With DFT (r2SCAN), we obtain for CuPtF6 in Cc a maximum phonon frequency of 628 1/cm, a highest zone-center longitudinal optical phonon frequency of 628 1/cm, an average phonon frequency ⟨ω⟩ of 301 1/cm, a Debye temperature from the mean lattice vibrational frequency of 577 K, a maximum phonon gap width Δω<sub>max</sub> of 87 1/cm and a ZPVE of 55.9 meV/atom.
Calculations on WMoSe3S in P-6m2 with r2SCAN and r2SCAN+rVV10 yield a refractive index for light polarized perpendicular to the c axis of 3.869 and an index of refraction for c-polarized light of 2.506.
Measurements on TeO2 (paratellurite, P41212) find a static permittivity of 23.44 (single crystal, 300 K). With r2SCAN and r2SCAN+rVV10, we obtain for β-tellurium dioxide a static ε<sub>r</sub> of 17.1.
Calculations on free carriers (electrons) in tetragonal CuAlSiSe<sub>4</sub> in I-4 with HSE06 + spin-orbit coupling yield a Seebeck coefficient at room temperature and a carrier concentration of 1e+18 cm⁻³ of -551 μV K⁻¹, a Seebeck coefficient at room temperature and a carrier concentration of 1e+19 cm⁻³ of -353 μV K⁻¹, a Seebeck coefficient at room temperature and a carrier concentration of 1e+20 cm⁻³ of -162 μV K⁻¹ and a Seebeck coefficient at room temperature and a carrier concentration of 1e+21 cm⁻³ of -51 μV K⁻¹.
With DFT (r2SCAN), we obtain for triclinic Rb<sub>2</sub>Li<sub>2</sub>GeO<sub>4</sub> in P-1 a F<sub>vib</sub> including zero-point energy at 50 K of 61 meV/atom, a F<sub>vib</sub> including zero-point energy at 100 K of 58 meV/atom, a F<sub>vib</sub> including zero-point energy at 200 K of 44 meV/atom, a F<sub>vib</sub> including zero-point energy at 298 K of 23 meV/atom, a F<sub>vib</sub> including zero-point energy at 600 K of -79 meV/atom and a F<sub>vib</sub> including zero-point energy at 1000 K of -269 meV/atom.
Calculations on Si2Te3 in P-31m (at 600 K) with r2SCAN+rVV10 yield a v<sub>median</sub> of heat carriers along the axis of smallest κ of 1.1 km/s and a median phonon lifetime (heat-carrying modes, minimum-κ direction) of 17 ps.
With DFT (r2SCAN), we obtain for brannerite-type magnesium metavanadate (at 300 K) a median MFP of heat-carrying phonons of 6.3 nm, a median velocity of the phonons responsible for heat conduction of 3.4 km/s and a τ<sub>median</sub> of heat-conducting phonons of 2.1 ps.
With DFT (r2SCAN), we obtain for tetragonal BeAl<sub>2</sub>S<sub>4</sub> in I-42m (at 300 K) a median MFP of heat-carrying phonons of 130 nm, a median velocity of the phonons responsible for heat conduction of 3.9 km/s and a τ<sub>median</sub> of heat-conducting phonons of 30 ps.
With r2SCAN + spin-orbit coupling, we obtain for hole-type charge carriers in monoclinic Ag<sub>3</sub>HfF<sub>7</sub> in Cm (remark: The holes are so heavy that they may hop rather than move in bands, which the calculation assumes) a peak thermoelectric power factor per relaxation time at room temperature of 7.3 ×10¹⁰ W/(m K² s), a peak thermoelectric power factor per relaxation time at 600 K of 6.1 ×10¹⁰ W/(m K² s) and a peak thermoelectric power factor per relaxation time at 900 K of 5.1 ×10¹⁰ W/(m K² s).
Calculations on orthorhombic BeSiAsP in I2<sub>1</sub>2<sub>1</sub>2<sub>1</sub> with DFT (r2SCAN) (remark: signs depend on the cell's orientation) yield a lattice-mediated part of the Pockels coefficient r<sub>63</sub> of 0.28 pm/V, a lattice-mediated part of the Pockels coefficient r<sub>41</sub> of 0.29 pm/V and a lattice-mediated part of the Pockels coefficient r<sub>52</sub> of 0.34 pm/V.
With r2SCAN and HSE06, we obtain for cubic MnRh<sub>2</sub>Se<sub>4</sub> in Fd-3m a wavenumber of the most intense infrared band of 255 1/cm, an intensity of the strongest IR band of 151 km/mol, a sum of infrared (IR) band intensities of 322 km/mol and a highest LO frequency of the IR-active modes of 258 1/cm.
Calculations on monoclinic ZnSeF in C2 with DFT (r2SCAN) yield a F<sub>vib</sub> including zero-point energy at 50 K of 35 meV/atom, a F<sub>vib</sub> including zero-point energy at 100 K of 30 meV/atom, a F<sub>vib</sub> including zero-point energy at 200 K of 10 meV/atom, a F<sub>vib</sub> including zero-point energy at 298 K of -21 meV/atom, a F<sub>vib</sub> including zero-point energy at 600 K of -157 meV/atom and a F<sub>vib</sub> including zero-point energy at 1000 K of -396 meV/atom.
Calculations on orthorhombic ZnNiSnO<sub>4</sub> in Imma with r2SCAN+U yield a minimum zinc–oxygen bond distance d<sub>min</sub> of 1.98 Å, a minimum tin–oxygen bond distance d<sub>min</sub> of 2.03 Å and a minimum nickel–oxygen bond distance d<sub>min</sub> of 2.08 Å.
Calculations on orthorhombic Ba<sub>3</sub>ThSe<sub>7</sub> in Imm2 (at 300 K) with r2SCAN+rVV10 yield a phonon thermal conductivity in the a direction inside one 100 nm grain of 1.3 W m-1 K-1, a b-axis lattice thermal conductivity of a single 100 nm grain of 1.1 W m-1 K-1 and an intragranular κ<sub>lat</sub> along the c axis (grain size 100 nm) of 0.93 W m-1 K-1.
Calculations on monoclinic SrZrSi<sub>2</sub>O<sub>7</sub> in C2 with DFT (r2SCAN) yield an elastic stiffness C11 of 288 GPa, an elastic stiffness C12 of 87.2 GPa, an elastic stiffness C13 of 103 GPa, an elastic stiffness C22 of 189 GPa, an elastic stiffness C23 of 120 GPa and an elastic stiffness C33 of 212 GPa.
With DFT (r2SCAN), we obtain for tetragonal molybdenum phosphide in I4<sub>1</sub>md an electron-phonon resistivity at 300 K of 28.0 μΩ-cm.
With r2SCAN+rVV10, we obtain for rhombohedral zirconium disulfide in R-3m an average phonon frequency of the Zr atoms of 153 1/cm and an average phonon frequency of the S atoms of 250 1/cm.
Calculations on monoclinic La<sub>2</sub>FeCrO<sub>6</sub> in P2<sub>1</sub>/c (at 300 K) with r2SCAN+U yield a frequency below which phonons contribute 50% of κ<sub>L</sub> in 100 nm grains of 68 1/cm and a frequency below which phonons contribute 90% of κ<sub>L</sub> in 100 nm grains of 262 1/cm.
Calculations on ScAlTe3 in Ama2 with r2SCAN+rVV10 and r2SCAN yield a centre wavenumber of the strongest Raman band of 55 1/cm, a percentage of the total Raman spectral area in the strongest line of 18, a Raman efficiency dS/dΩ of the most intense line of 2200 ×10⁻⁹ per cm per sr, a total Raman efficiency S<sub>tot</sub> of 12000 ×10⁻⁹ per cm per sr and an average electronic contribution to the dielectric constant of 7.73.
Calculations on rhombohedral NaErS<sub>2</sub> in R-3m (at 600 K) with DFT (r2SCAN) yield a phonon thermal conductivity in the a direction inside one 100 nm grain of 2.2 W m-1 K-1, a b-axis lattice thermal conductivity of a single 100 nm grain of 2.2 W m-1 K-1 and an intragranular κ<sub>lat</sub> along the c axis (grain size 100 nm) of 0.69 W m-1 K-1.
Experiment gives Mg2SiO4 (Pnma) a linear thermal expansion coefficient of 10 10⁻⁶/K (forsterite, technical insulator ceramic). Calculations on forsterite (magnesium orthosilicate) with DFT (r2SCAN) yield a mean linear thermal expansivity at 100 K of 2.8 ppm/K, a mean linear thermal expansivity at 200 K of 7.1 ppm/K, a mean linear thermal expansivity at room temperature of 9.3 ppm/K, a mean linear thermal expansivity at 400 K of 10.4 ppm/K, a mean linear thermal expansivity at 500 K of 11.0 ppm/K and a mean linear thermal expansivity at 700 K of 11.6 ppm/K.
Calculations on hole-type charge carriers in monoclinic AgGa(SO<sub>4</sub>)<sub>2</sub> in C2/m with r2SCAN + spin-orbit coupling (remark: The holes are so heavy that they may hop rather than move in bands, which the calculation assumes) yield a Seebeck coefficient at 600 K and a carrier concentration of 1e+18 cm⁻³ of 810 μV K⁻¹, a Seebeck coefficient at 600 K and a carrier concentration of 1e+19 cm⁻³ of 612 μV K⁻¹, a Seebeck coefficient at 600 K and a carrier concentration of 1e+20 cm⁻³ of 413 μV K⁻¹ and a Seebeck coefficient at 600 K and a carrier concentration of 1e+21 cm⁻³ of 211 μV K⁻¹.
Calculations on free carriers (electrons) in triclinic CdH<sub>10</sub>C<sub>8</sub>O<sub>12</sub> in P-1 with r2SCAN + spin-orbit coupling yield a Seebeck coefficient at 600 K and a carrier concentration of 1e+18 cm⁻³ of -730 μV K⁻¹, a Seebeck coefficient at 600 K and a carrier concentration of 1e+19 cm⁻³ of -531 μV K⁻¹, a Seebeck coefficient at 600 K and a carrier concentration of 1e+20 cm⁻³ of -332 μV K⁻¹ and a Seebeck coefficient at 600 K and a carrier concentration of 1e+21 cm⁻³ of -122 μV K⁻¹.
With r2SCAN + spin-orbit coupling, we obtain for electrons in AgBi2CuO2Se2 in P-4m2 (remark: The undoped crystal's own electrons and holes change the coefficient by 10 μV/K or more up to 10¹⁸ per cm³ at 600 K and up to 10¹⁹ at 900 K, and the second set's often at heavier doping and lower temperature too. Those values hang on the gap, and on giving electrons and holes the same relaxation time. r2SCAN usually makes a gap too narrow. HSE06 gives these bands a gap of 0.83 eV) a maximum power factor per unit relaxation time (PF/τ) for Seebeck magnitudes ≥ 100 μV/K at room temperature of 2.6 ×10¹⁰ W/(m K² s), a maximum power factor per unit relaxation time (PF/τ) for Seebeck magnitudes ≥ 100 μV/K at 600 K of 9.5 ×10¹⁰ W/(m K² s) and a maximum power factor per unit relaxation time (PF/τ) for Seebeck magnitudes ≥ 100 μV/K at 900 K of 23 ×10¹⁰ W/(m K² s).